Simulation summary

HfSiC2 (P3m1), (11-20) surface, 8.3 Å film
functional: DFT (PBE)
average nearest-neighbor distance: 1.955 Å
slab thickness between the outermost nuclei: 7.164 Å
separation of the closest pair of atoms: 1.783 Å

Ni4GeSi3 (R3), Ag substituting for Ni (next to 1 Ge, 6 Ni and 6 Si), 1 in 16
functional: r2SCAN+rVV10
remark: doubtful: it includes the strain energy of another functional's geometry
substitution energy E_sub: 2.70 eV

BiCl (C2/m), neutral Bi vacancy (5-fold site), 24-atom cell, Cl-rich
functional: r2SCAN+D3(BJ)
remark: doubtful
defect formation enthalpy ΔH_f: 0.05 eV

orthorhombic GaAl2P2As(010) slab (Imm2), 7.8 Å film
functional: DFT-LDA
electron affinity (EA): 4.47 eV

TaWS2Se2 (P3m1)
functional: r2SCAN meta-GGA
electronic density of states near the Fermi level (within about 0.4 eV): 0.351 states/eV per atom

α-quartz germanium dioxide(0001) slab, 9.5 Å film
functional: DFT (PBE)
remark: doubtful: it includes the strain energy of another functional's geometry
surface energy σ: 0.70 J/m²

trigonal TeSe (P3_221), antimony incorporated on the selenium sublattice (Sb_Se), under +1.6% of biaxial strain in the (0001) plane, 1 in 12
functional: PBE+D3(BJ)
lattice parameter c: 11.00 Å
mean dopant–neighbour distance over the 2 closest atoms: 2.914 Å
volumetric strain based on volume per atom: -0.025 %

monoclinic scandium niobate (C2/c)
functional: MACE-MPA-0 (machine-learned potential)
G_Hill: 48.18 GPa
Young's modulus (Voigt–Reuss–Hill average): 129.9 GPa
frequency of the highest optical mode at Γ in the computed cell: 778.0 cm-1
polycrystalline Poisson's ratio ν (Hill average): 0.347
polycrystalline longitudinal elastic wave velocity v_l: 6.504 km/s
transverse acoustic velocity v_T in polycrystalline form: 3.144 km/s

rhombohedral BAlAsBi(11-20) slab (R3m), 7.9 Å film
functional: HSE06@PBE
electron affinity (EA): 3.86 eV

monoclinic ordered CdSe0.25S0.25Te0.5 (Pm)
functional: Stillinger-Weber (force field)
volume: 29.9 Å3/atom

Nb4As3P (Cm), (010) surface, 6.8 Å film
functional: r2SCAN meta-GGA
electronic density of states near the Fermi level (within about 0.2 eV): 0.374 states/eV per atom

CuAuSn (I4/mmm), (001) surface, 6.4 Å film
functional: DFT (PBE)
remark: doubtful
electronic density of states near the Fermi level (within about 0.2 eV): 0.360 states/eV per atom

cubic BeAlB(110) slab (F-43m), 7.0 Å film
functional: DFT (PBEsol)
surface energy σ: 1.93 J/m²

monoclinic Zr2Ti2NbN5(100) slab (C2/m), 8.9 Å film
functional: MACE-MPA-0 (machine-learned potential)
surface energy σ: 2.38 J/m²

trigonal Hf2Zr3TiN6 (P3m1), oxygen incorporated on the nitrogen sublattice (O_N) (site 6 of 6), 16.7% O
functional: r2SCAN+rVV10
electronic density of states near the Fermi level (within about 0.4 eV): 0.336 states/eV per atom

alpha-cristobalite silica(001) slab (P4_32_12), 12.0 Å film
functional: BKS (force field)
surface energy σ: 3.12 J/m²
measured: SiO2 (amorphous): mean surface energy = 0.26 J/m² (296 K, total surface energy (enthalpy), heat of solution)